Calculated properties

GeSi2N4 [Pm], O_N center (site 4 of 8), 1 in 16
functional: PBE+D3(BJ)
remark: doubtful: it includes the strain energy of another functional's geometry
ΔE_sub: 0.41 eV

RuNiGeSi(001) [P21], 9.5 Å film
functional: PBE
mean nearest-neighbour distance: 2.374 Å
film thickness t from the outermost nuclear positions: 8.683 Å
minimum nearest-neighbour distance: 2.288 Å

PdZn(11-20) [R-3m], 7.1 Å film
functional: LDA
mean nearest-neighbour distance: 2.519 Å
film thickness t from the outermost nuclear positions: 5.560 Å
minimum nearest-neighbour distance: 2.491 Å

ordered Sn0.5Si0.5O2(010) [Cmmm], 6.4 Å film
functional: r2SCAN
valence band maximum below the vacuum level: 7.84 eV

Hf4NbC3N2 [Imm2]
functional: r2SCAN
DOS near EF (about ±0.4 eV): 0.247 states/eV per atom

CoNi4AlSi4 [Cmmm]
functional: PBEsol
D_calc: 6.551 g cm⁻³
mean nearest-neighbour distance: 2.370 Å
unit cell dimension a: 3.988 Å
lattice parameter b: 19.83 Å
lattice constant c: 2.776 Å
average distance from Al to its 8 nearest neighbors: 2.480 Å

ordered Sn0.25Si0.25Ge0.5(11-20) [R3m], 8.4 Å film, hydrogen-capped
functional: PBE
valence band maximum below the vacuum level: 4.58 eV

Hf2ZrTiO8 [I-4]
functional: PBEsol
D_calc: 8.039 g cm⁻³
mean nearest-neighbour distance: 1.972 Å
unit cell dimension a: 4.999 Å
lattice constant c: 10.32 Å
average distance from Zr to its 4 nearest neighbors: 2.051 Å
average distance from Ti to its 4 nearest neighbors: 1.854 Å

Hf2ZrSe6 [R-3], freestanding sheet, 1 layer
functional: PBE+D3(BJ)
calculated min. direct gap: 1.302 eV

BiSbTe3 [C2/m]
functional: PBEsol
remark: doubtful: it relaxed to a cell whose proportions differ from the given one's by over 8%
mean atomic volume: 32.2 A^3/atom

Ta2NbC3 [P-3m1], Sn_Nb center, 1 in 4
functional: PET-MAD-S 1.6 (machine-learned potential)
ΔE_sub: 4.73 eV

CaFeP2O7 [P-1]
functional: r2SCAN
max. atomic spin moment ms: 3.467 μB

Bi2Sb2Se3Te3, I_Te center (site 2 of 3) in a sheet, 1 in 6
functional: HSEsol
remark: doubtful
total magnetization of the cell: 0.000 μB
max. atomic spin moment ms: 0.000 μB

Ni3Fe [P4/mmm], Ga substituting for Fe, under +2.4% of biaxial strain in the (001) plane, 25% Ga
functional: r2SCAN
DOS near EF (about ±0.4 eV): 0.585 states/eV per atom
electron spin polarization in an energy window around EF: -47.53 %
total magnetization of the cell: 16.75 μB
max. atomic spin moment ms: 3.149 μB

Ba2Sr2HfZr3O12 [P4mm]
functional: MACE-MPA-0+D3(BJ) (machine-learned potential)
mean atomic volume: 14.7 A^3/atom

ordered In0.5Ga0.5P [R-3m]
functional: LDA
DOS near EF (about ±0.2 eV): 0.541 states/eV per atom
mean Fermi velocity ⟨vF⟩: 7.271 10⁵ m/s

ordered W0.5Mo0.5Ru3 [P-6m2], Ag_Ru center (site 1 of 2), 5.56% Ag
functional: LAK
DOS near EF (about ±0.4 eV): 0.835 states/eV per atom

ordered Sc0.5Al0.5N [Cm]
functional: PBEsol
frequency of the highest optical mode at Γ in the computed cell: 684.0 cm^-1

Y2Sc2Si3(11-20) [P-6m2], 9.4 Å film
functional: PBEsol
work function: 3.75 eV

In2AlAsSb2(11-20) [P3m1], 6.7 Å film
functional: PBE
calculated E_gap: 0.39 eV

Li2TaSbN4 [C2/m]
functional: LDA
minimum nearest-neighbour distance: 2.080 Å

Ba2NbTiO6 [P4/mmm], Y substituting for Ba, 1 in 6
functional: PBE
DOS near EF (about ±0.4 eV): 0.258 states/eV per atom

Co2GeSi [P21], (100) surface, 9.1 Å film
functional: PW91
remark: doubtful: it includes the strain energy of another functional's geometry
E_surf: 1.46 J/m2

KAg3Se2(110) [C2/m], 4.2 Å film
functional: PBE
calculated min. direct gap: 2.199 eV